DFT results

formula; system; method; remark; result
CH₃ adsorbed on Ru(101̄5); 1.35 nm² of surface per periodic cell; optB88-vdW//rev-vdW-DF2; -; "mean adsorption energy per adsorbate (negative if bound) (10.3 per nm²) -1.92 eV; mean adsorption energy per adsorbate (negative if bound) (11.1 per nm²) -1.85 eV"
PF₃ on CoSi₂(110) with mixed Co/Si termination; 1.21 nm² of surface per periodic cell; rev-vdW-DF2; "not checked against measurements; at best metastable in rev-vdW-DF2; a forced packing, past saturation"; mean adsorption energy per adsorbate (negative if bound) (6.6 per nm²) -0.68 eV
an adlayer of NO on Mo(321); 1.11 nm² cell; RPBE//rev-vdW-DF2; the surface itself rearranges; mean adsorption energy per adsorbate (negative if bound) (11.7 per nm²) -2.42 eV
NH₃ adlayer on Mo/Si-terminated t-MoSi₂(110); 1.25 nm² of surface per periodic cell; RPBE//rev-vdW-DF2; "not checked against measurements; a forced packing, past saturation; the program warned about an electronic state"; "mean adsorption energy per adsorbate (negative if bound) (6.4 per nm²) -0.20 eV; mean adsorption energy per adsorbate (negative if bound) (7.2 per nm²) -0.06 eV"
CH₃ adlayer on the Al-terminated Al₃Ta(110) surface; 1.4 nm² of surface per periodic cell; optB88-vdW//rev-vdW-DF2; "not checked against measurements; the surface itself rearranges; at best metastable in rev-vdW-DF2"; mean adsorption energy per adsorbate (negative if bound) (10.0 per nm²) -1.68 eV
CH₃ adlayer on the Al-terminated RuAl(100) surface; 1.07 nm² of surface per periodic cell; RPBE//rev-vdW-DF2; not checked against measurements; "mean adsorption energy per adsorbate (negative if bound) (0.9 per nm²) -2.03 eV; mean adsorption energy per adsorbate (negative if bound) (2.8 per nm²) -1.99 eV; mean adsorption energy per adsorbate (negative if bound) (5.6 per nm²) -1.90 eV; mean adsorption energy per adsorbate (negative if bound) (6.5 per nm²) -1.82 eV; mean adsorption energy per adsorbate (negative if bound) (7.4 per nm²) -1.74 eV; mean adsorption energy per adsorbate (negative if bound) (8.4 per nm²) -1.62 eV"
CH₃ adsorbed on Pt(111); 1.29 nm² of surface per periodic cell; optB88-vdW//rev-vdW-DF2; -; "mean adsorption energy per adsorbate (negative if bound) (0.8 per nm²) -2.25 eV; mean adsorption energy per adsorbate (negative if bound) (3.1 per nm²) -2.24 eV; mean adsorption energy per adsorbate (negative if bound) (4.7 per nm²) -2.22 eV; mean adsorption energy per adsorbate (negative if bound) (6.2 per nm²) -2.18 eV; mean adsorption energy per adsorbate (negative if bound) (7.8 per nm²) -2.09 eV; mean adsorption energy per adsorbate (negative if bound) (9.3 per nm²) -1.94 eV"
an adlayer of CH3 on Si-terminated tetragonal WSi2(112); 1.24 nm² cell; RPBE//rev-vdW-DF2; "not checked against measurements; the surface itself rearranges; at best metastable in rev-vdW-DF2; a forced packing, past saturation"; "mean adsorption energy per adsorbate (negative if bound) (12.9 per nm²) -0.76 eV; mean adsorption energy per adsorbate (negative if bound) (13.7 per nm²) -0.54 eV"
an adlayer of C6H6 on Mo/N-terminated β-Mo2N(001); 1.62 nm² cell; RPBE//rev-vdW-DF2; not checked against measurements; "mean adsorption energy per adsorbate (negative if bound) (0.6 per nm²) -0.94 eV; mean adsorption energy per adsorbate (negative if bound) (1.2 per nm²) -0.88 eV; mean adsorption energy per adsorbate (negative if bound) (1.9 per nm²) -0.78 eV; mean adsorption energy per adsorbate (negative if bound) (2.5 per nm²) -0.33 eV"
an adlayer of CH3 on W(110); 1.14 nm² cell; rev-vdW-DF2; -; "mean adsorption energy per adsorbate (negative if bound) (0.9 per nm²) -2.71 eV; mean adsorption energy per adsorbate (negative if bound) (3.5 per nm²) -2.73 eV; mean adsorption energy per adsorbate (negative if bound) (5.3 per nm²) -2.63 eV; mean adsorption energy per adsorbate (negative if bound) (7.0 per nm²) -2.44 eV; mean adsorption energy per adsorbate (negative if bound) (8.8 per nm²) -2.29 eV; mean adsorption energy per adsorbate (negative if bound) (10.5 per nm²) -2.06 eV"
CO on IrAl(110) with mixed Al/Ir termination; 1.02 nm² of surface per periodic cell; rev-vdW-DF2; not checked against measurements; "mean adsorption energy per adsorbate (negative if bound) (1.0 per nm²) -2.19 eV; mean adsorption energy per adsorbate (negative if bound) (3.9 per nm²) -2.11 eV; mean adsorption energy per adsorbate (negative if bound) (5.9 per nm²) -2.03 eV; mean adsorption energy per adsorbate (negative if bound) (7.8 per nm²) -1.87 eV; mean adsorption energy per adsorbate (negative if bound) (9.8 per nm²) -1.56 eV; mean adsorption energy per adsorbate (negative if bound) (11.7 per nm²) -1.35 eV"
CO adlayer on the Si-terminated TaSi₂(101̄2) surface; 1.53 nm² of surface per periodic cell; optB88-vdW//rev-vdW-DF2; "not checked against measurements; lies above a mixture of thinner and denser layers in rev-vdW-DF2"; mean adsorption energy per adsorbate (negative if bound) (7.9 per nm²) -0.97 eV
adlayer of NO on the Si-terminated (111) surface of C54 TiSi₂; 1.36 nm² of surface per periodic cell; r²SCAN+rVV10//rev-vdW-DF2; "not checked against measurements; the surface itself rearranges; at best metastable in rev-vdW-DF2; a structure isn't fully relaxed"; mean adsorption energy per adsorbate (negative if bound) (10.3 per nm²) -2.13 eV
an adlayer of CH3 on Ir(211); 1.09 nm² cell; rev-vdW-DF2; -; "mean adsorption energy per adsorbate (negative if bound) (10.1 per nm²) -2.07 eV; mean adsorption energy per adsorbate (negative if bound) (11.0 per nm²) -1.94 eV"
NO adsorbed on Rh(211); 1.07 nm² of surface per periodic cell; optB88-vdW//rev-vdW-DF2; -; "mean adsorption energy per adsorbate (negative if bound) (13.1 per nm²) -2.21 eV; mean adsorption energy per adsorbate (negative if bound) (14.1 per nm²) -2.10 eV; mean adsorption energy per adsorbate (negative if bound) (16.9 per nm²) -1.68 eV"
NH₃ on RhAl(110) with mixed Al/Rh termination; 1.01 nm² of surface per periodic cell; RPBE//rev-vdW-DF2; not checked against measurements; "mean adsorption energy per adsorbate (negative if bound) (1.0 per nm²) -0.45 eV; mean adsorption energy per adsorbate (negative if bound) (2.0 per nm²) -0.39 eV; mean adsorption energy per adsorbate (negative if bound) (3.0 per nm²) -0.29 eV; mean adsorption energy per adsorbate (negative if bound) (4.0 per nm²) -0.23 eV; mean adsorption energy per adsorbate (negative if bound) (4.9 per nm²) -0.15 eV"
NO adsorbed on Cu(111); 0.9 nm² of surface per periodic cell; r²SCAN+rVV10//rev-vdW-DF2; -; "mean adsorption energy per adsorbate (negative if bound) (1.1 per nm²) -1.30 eV; mean adsorption energy per adsorbate (negative if bound) (4.4 per nm²) -1.36 eV; mean adsorption energy per adsorbate (negative if bound) (6.7 per nm²) -1.32 eV; mean adsorption energy per adsorbate (negative if bound) (8.9 per nm²) -1.32 eV; mean adsorption energy per adsorbate (negative if bound) (11.1 per nm²) -1.27 eV; mean adsorption energy per adsorbate (negative if bound) (13.3 per nm²) -1.21 eV"
NO adlayer on the Si-terminated Mo₅Si₃(110) surface; 1.01 nm² of surface per periodic cell; optB88-vdW//rev-vdW-DF2; "not checked against measurements; the surface itself rearranges; at best metastable in rev-vdW-DF2"; "mean adsorption energy per adsorbate (negative if bound) (11.9 per nm²) -1.82 eV; mean adsorption energy per adsorbate (negative if bound) (14.9 per nm²) -1.52 eV"
CH₃ adlayer on the Al-terminated Al₃Ti(110) surface; 1.4 nm² of surface per periodic cell; r²SCAN+rVV10//rev-vdW-DF2; not checked against measurements; "mean adsorption energy per adsorbate (negative if bound) (0.7 per nm²) -1.76 eV; mean adsorption energy per adsorbate (negative if bound) (4.3 per nm²) -1.81 eV; mean adsorption energy per adsorbate (negative if bound) (5.7 per nm²) -1.78 eV"
an adlayer of CH3 on Si-terminated MnP-type RhSi(011) (axes b < a < c); 1.58 nm² cell; rev-vdW-DF2; "not checked against measurements; a forced packing, past saturation"; mean adsorption energy per adsorbate (negative if bound) (11.4 per nm²) -1.71 eV
CH₃ on Ti₅Si₃(0001) with mixed Si/Ti termination; 1.44 nm² of surface per periodic cell; RPBE//rev-vdW-DF2; "not checked against measurements; its magnetic state may differ from rev-vdW-DF2's; the program warned about an electronic state"; "mean adsorption energy per adsorbate (negative if bound) (0.7 per nm²) -2.50 eV; mean adsorption energy per adsorbate (negative if bound) (5.6 per nm²) -1.68 eV"
CO on NiSi(111) with mixed Ni/Si termination; 1.16 nm² of surface per periodic cell; optB88-vdW//rev-vdW-DF2; "not checked against measurements; the surface itself rearranges; at best metastable in rev-vdW-DF2; a forced packing, past saturation"; mean adsorption energy per adsorbate (negative if bound) (12.1 per nm²) -0.55 eV
adlayer of cod on Si-terminated IrSi(011) (axes b < a < c); 1.57 nm² cell, cod: 1,5-cyclooctadiene; r²SCAN+rVV10//rev-vdW-DF2; "not checked against measurements; a forced packing, past saturation"; mean adsorption energy per adsorbate (negative if bound) (4.4 per nm²) -0.33 eV
an adlayer of CH3 on N/Ti-terminated TiN(100); 1.07 nm² cell; optB88-vdW//rev-vdW-DF2; not checked against measurements; "mean adsorption energy per adsorbate (negative if bound) (9.3 per nm²) -1.50 eV; mean adsorption energy per adsorbate (negative if bound) (10.2 per nm²) -1.33 eV"